Cu3SbTe4 (No. 121) (+1% (001) biaxial strain) was studied in r2SCAN meta-GGA, where its volume equals 28 Å³ per atom.